{"compound": "polar Pca2_1 Hf0.5Zr0.5O2(001) slab between two RuAl(110) electrodes held at the same potential", "system": "8 cation planes thick, ordered alloy, CsCl-type RuAl strained to fit the film, abrupt single-domain model, polarization counted from cubic fluorite, with 1 O added for each outermost cation at its top interface, polarized toward the top interface, at the interface that the polarization points away from", "method": "r2SCAN+rVV10", "remark": "not checked against measurements", "number of contacts per unit area between film Zr and electrode Al atoms [per nm²]": 2.5, "d_min(Zr_film–Al_electrode) [Å]": 2.95, "⟨d⟩ of Zr(film)–Al(electrode) contacts [Å]": 2.97, "number of contacts per unit area between film Hf and electrode Al atoms [per nm²]": 5.0, "d_min(Hf_film–Al_electrode) [Å]": 3.09, "⟨d⟩ of Hf(film)–Al(electrode) contacts [Å]": 3.24}